r2SCAN+rVV10 gives octafluorocyclobutane adsorbed on bare β-Si3N4(0001) (not dissociated, surface concentration 0.67E14 cm-2) (remark: the surface is metastable, as it has a lower form; at best metastable, as a reacted form is lower in r2SCAN+rVV10) a shortest bond from adsorbate F to surface Si of 1.95 angstrom, a largest change in C–F bond distance upon adsorption of 0.088 angstrom and a maximum adsorption-induced C–C bond length change of 0.010 angstrom.
r2SCAN+rVV10 predicts that the band of the Al-O stretch of OH bonded to two Al and Ru (2 modes per cell) at the reacting site after the step Ru(dmbd)(CO)3 → Ru(dmbd)(CO)2* + CO (dmbd = 2,3-dimethylbutadiene) on hydroxylated α-Al$_2$O$_3$(0001) slab bearing 15.3 bridging OH per square nanometer of surface (supercell cross-section 1.4 nm²) (remark: such values missed their lab check in r2SCAN+rVV10; the product may have lower forms) has a position of the band's lowest-lying mode in the harmonic approximation of 582 cm^-1 and a harmonic vibrational frequency of the band's highest mode of 597 cm^-1.
LAK on r2SCAN geometries predicts that an O atom (bonded to 1 In and 3 Zn; 3.36 Å from the defect) at an O vacancy (charge +2; the missing O was bonded to 3 In and 1 Zn; nearest metals In at 2.3 Å, In at 2.3 Å, In at 2.4 Å, Zn at 2.8 Å and Zn at 3.3 Å) in a-InGaZnO (In:Ga:Zn = 2:1:3) (remark: such values missed their lab check; a learned potential made the glass) has a ¹⁷O QCC (C_Q) of -1.67 MHz.
r2SCAN+rVV10 gives the F interstitial ($\mathrm{F_{i}}$) in ordered AlSb$_{0.75}$As$_{0.25}$ [P-43m] (alloy with an ordered atomic arrangement) a Bader charge of the F atom in charge state +1 of -0.91 e and a Bader charge of the F atom in charge state -1 of -1.00 e.
DLPNO-CCSD(T)/CBS//B3LYP-D4 plus ωB97M-V/SMD solvation predicts that the conversion of HF and AlCl2(AsH2)(H2O) to AsH3 and AlFCl2(H2O) in an aqueous medium (1 M undissociated species in pure water, implicit solvent only) (remark: checked against only a few measurements; the continuum hydrates HF too weakly) has a ΔG$_{rxn}$ at 25 °C of -132.5 kJ/mol.
harmonic transition-state theory on optB88-vdW//rev-vdW-DF2 predicts that CH$_3$CH$_2$OH* → CH$_2$CH$_2$OH* + H* on Ru(0001) precovered with 9.8 CO/nm² (cell cross-section 1.02 nm^2) (remark: the same calculation in rev-vdW-DF2 missed its lab check on clean surfaces' barriers; any barrier to entering the layer is left out) has a log10 of the unblocked reaction probability per gas-surface encounter at 300 °C (no blocking by the layer) of -5.2.
r2SCAN+rVV10//rev-vdW-DF2 gives the reaction Ir(C2H4)2(Cp)* + O* → Ir(C2H4)2* + cyclo[CH(O)CHCHCHCH]* on Ir(111) precovered with 5.0 O per nm² (1.61 nm² cell) (remark: the same calculation in rev-vdW-DF2 missed its lab check on clean surfaces' barriers; the path may rise further; only an estimate, as no saddle converged) an E$_a$ relative to separately adsorbed reactants of 1.61 eV.
HSE06 on r2SCAN geometries gives an In atom (bonded to 6 O; 3.81 Å from the defect) at interstitial H (charge +1; as a hydroxyl; nearest metals In at 2.6 Å, In at 2.7 Å, In at 2.7 Å, In at 3.0 Å and In at 3.1 Å) in a-InGaZnO (In:Ga:Zn = 4:1:1) (remark: such values missed their lab check, which had only other elements; a learned potential made the glass) an indium-115 quadrupolar coupling C_Q of -211 MHz.
RPBE//r2SCAN+rVV10 predicts that the etch step (*F)(*PF)GaF2 → the surface without it + GaF3(g) (GaF3 leaving; once the site has reacted with 3 F2) on clean GaP(110) (1.25 nm^2 surface supercell) (remark: not checked against measurements; it's only for a move to another site) has a surface reaction energy before product desorption of -0.07 eV.
r2SCAN+rVV10 predicts that the band of the Mo-O stretch of O bonded to Mo (one mode per cell) at the reacting site before the step O-MoOCl3* + H → O-MoOCl2* + HCl (earlier: MoOCl4 binds at O-H and loses Cl as HCl) on α-cristobalite SiO$_2$(101) with a single-silanol density of 4.9 nm⁻² (supercell cross-section 1.6 nm²) has a ⟨d⟩ of the stretching bonds of 1.652 angstrom and an axial component of the bond's Cartesian interatomic force constant of 55.6 eV/Å².
HSE06 gives C in place of N in the a-HfO$_2$ stack between TiN(001) electrodes, with an added 5.2 O/nm² (in the interfacial atomic layer of the electrode at interface 1, 1 Hf and 5 Ti nearest neighbours, areal density 8.6×10¹³ cm⁻²) (remark: one site in one model) a charge state of the C atom by Bader charge partitioning of -1.86 e.
PBEsol on r2SCAN geometries predicts that Mg_i in amorphous Ti$_{38}$B$_{25}$N$_{37}$ (initially placed in the largest voids and relaxed, averaged over sites) (remark: not checked against measurements; a learned potential made the glass) has an E$_{sol}$ vs. bulk Mg of -0.47 eV.
binary-encounter-Bethe (BEB) theory on G0W0 levels//ωB97X-D3(BJ) predicts that gaseous SiH(NMe2)2 (name: bis(dimethylamido)hydridosilicon) (remark: not checked against measurements) has an electron kinetic energy at the ionisation cross-section peak (E$_{peak}$) of 70 eV.
r2SCAN with half a core hole gives an O atom (neighbours In at 2.02 Å (which has 5 O), In at 2.08 Å (5 O), In at 2.12 Å (6 O)) in a-InGaZnO (In:Ga:Zn = 10:1:1) (defect-free, melt-quenched sample 7, broadened by 1 eV, energy scale aligned to the experimental peak of ZnO) (remark: such values missed their lab check; a learned potential made the glass) an oxygen K-edge XAS onset (0.25 Mb cross-section threshold) of 531.23 eV, an E$_{centroid}$ (O K-edge XAS, 528–548 eV) of 538.41 eV, a photon energy of the 1st of 3 absorption maxima at the oxygen K edge of 533.7 eV, an energy position of oxygen K-edge XANES peak 2 of 3 of 536.6 eV and an energy of the 3rd of 3 absorption maxima at the oxygen K edge of 538.4 eV.
PBEsol on r2SCAN geometries gives B on W's site in amorphous Ta40W35Si25 (mean over sites) (remark: not checked against measurements; a learned potential made the glass; only 1 site gave a value; sites were chosen for an easy hop of the host's atom) an E$_{bind}$ to an adjacent W vacancy (> 0 for attraction) of 0.66 eV and a ΔQ relative to W self-diffusion (ΔE$_m$ − E$_b$, vacancy mechanism, E$_b$ > 0 for attraction) of -1.82 eV.
r²SCAN gives the recoil ejection of O from the surface of monolayer of MoS2, then modified (S replaced by 2 O: 2.9 per nm²) (1.40 nm² slab at 0 K, outermost O launched along the outward normal, 1 bond to substrate Mo) (remark: not checked against measurements) an energy to remove a neutral O atom to infinity without relaxation of 6.32 eV.
r2SCAN+rVV10 gives Pca2₁ Hf$_{0.5}$Zr$_{0.5}$O$_2$ with 6.25% Ba on cation sites, compensated by vacancies on 3.12% of O sites ((111) film, ε$_{xx}$ = ε$_{yy}$ = 0%, single SQS cell (Hf$_{15}$Zr$_{15}$Ba$_2$O$_{62}$)) (remark: not checked against measurements) a direction-averaged clamped-strain static permittivity of 23.4, a static relative permittivity ε$_r$ along the film normal at constant strain of 23.9, an average high-frequency dielectric constant ε$_∞$ of 4.84, a static relative permittivity ε$_r$ along the long axis a at constant strain of 21.1, a clamped static relative permittivity along b of 23.4 and a static dielectric constant along the polar c axis at fixed strain of 25.8.
r2SCAN ΔSCF on r2SCAN+rVV10 geometries gives an O atom (bonded to 2 O) of intact adsorbed O3 on bare Ge(100), with buckled dimers (p(2×2)) (coverage 0.78 per nm²) (remark: at best metastable, as a reacted form is lower; less sure, as electrons probably drifted into a level that the hole pulls down) a BE(O 1s) relative to E$_{vac}$ of the surface prior to adsorption (single-line experimental calibration) of 537.90 eV.
r2SCAN molecular dynamics gives the recoil ejection of SiBr from the surface of Br-modified H-Si(111) (originally one H on each top Si, 2.6 Br/nm² in place of H) (single 18.73 eV recoil event, entire SiBr fragment knocked perpendicularly away from the surface, initially held by 3 Si–Si bonds with its Si atom 2.25 Å lower than the highest atom, lateral cell area 1.15 nm², 0 K) a change in potential energy ΔU at t = 73.88 fs of 9.01 eV, a change in potential energy ΔU at t = 86.32 fs of 9.88 eV and a change in potential energy ΔU at t = 99.38 fs of 10.29 eV.
r2SCAN molecular dynamics predicts that the recoil ejection of Cl from the surface of initially bare Al(111), then modified (added Cl: 10.9 per nm²) (kick along the outward normal to the Cl atom, which has 1 Cl-Al bond to the surface and is outermost, 0.83 nm² cell at 0 K, one trajectory after a recoil of 6.867 eV) has a restoring force on Cl at 8.89 fs of 3.01 eV/Å, a restoring force on Cl at 19.15 fs of 2.74 eV/Å, a restoring force on Cl at 29.11 fs of 2.23 eV/Å, a restoring force on Cl at 43.26 fs of 1.39 eV/Å, a restoring force on Cl at 60.02 fs of 0.79 eV/Å and a restoring force on Cl at 79.07 fs of 0.42 eV/Å.
LDA gives a one-layer CuInP$_2$Se$_6$ sheet adopting the CuInP$_2$S$_6$ structure (with -1% strain applied biaxially, initialized polar and then relaxed, upward dipole) (remark: not checked against measurements) an a-axis lattice constant of 6.240 angstrom, a thickness t between the top and bottom planes of atoms of 3.47 angstrom, an out-of-plane 2D polarization (positive upward) of 2.82 pC/m, a V(top vacuum) − V(bottom vacuum) of 0.318 V and a mean 2D in-plane stress, positive in tension of -1.04 N/m.
r²SCAN gives an In atom (neighbours O at 2.04, 2.10, 2.11 and 2.14 Å; nearest metal Ga at 3.38 Å; 4.35 Å from the defect) at an O vacancy (charge +1; the missing O was bonded to 2 In and 1 Ga; nearest metals In at 2.0 Å, Ga at 2.0 Å, In at 2.0 Å, In at 3.5 Å and In at 3.9 Å) in amorphous oxide of In and Ga in the atomic ratio 2:1 (remark: a learned potential made the glass; the structure isn't a minimum in HSE06; it may ionize in a larger cell; this form is never the stable one in HSE06) a local s spin magnetization inside the PAW sphere of 0.004 electrons, a l = 1 projected spin population in the atom's PAW augmentation sphere of 0.001 electrons and a local d spin magnetization in the PAW sphere of 0.000 electrons.
optB88-vdW on rev-vdW-DF2 geometries gives an ordered monolayer of the sulfonic acid C6H6O3S (R-SO3H → RSO3* + ½ H2, R = phenyl) on pristine (110) facet of Mo (3.58 molecules/nm², 1 per cell) (remark: not checked against measurements; noisy by about 0.05 eV) a substrate workfunction (WF) before SAM deposition of 4.84 eV.
r2SCAN+rVV10 predicts that an isolated B atom on free-standing pristine single-layer 1H-MoS$_2$ (remark: barely checked against measurements) has an atomic binding energy at the strongest binding site (free-atom reference, exothermic positive) of 2.79 eV.